Calculations on monoclinic BiSO₃F(010) surface in P2₁/m (3.5 Å slab) with DFT-LDA yield an IP of 6.12 eV.